Computed values

* otherwise H-passivated 4H-SiC(000-1) surface with bilayer-high steps, reaction PH3(g) → PH2* + H* (dissociative adsorption) at two neighbouring atoms of a step's edge (bare Si and bare Si), A = 2.62 nm² per surface cell: ωB97M-V//r2SCAN+rVV10 (remark: r2SCAN+rVV10 missed its lab check on barriers; a barrierless path may exist; a spin crossing wasn't calculated) activation barrier from the adsorbed state 0.03 eV, reverse activation energy 2.94 eV
* hydrogen-terminated Si(111) surface, reaction H(g) + H* → H2(g) (abstraction by a radical) at a surface Si atom, A = 1.15 nm² per surface cell: r2SCAN+rVV10 (remark: this method missed its lab check on barriers; no saddle was found) forward barrier from the beginning of the reaction path 0.00 eV